{"compound": "DyOs2Si2", "space_group": "I4/mmm", "system": "(101) surface, ending in half a plane of Dy over Os", "method": "r2SCAN", "γ_surf [J/m^2]": 2.6}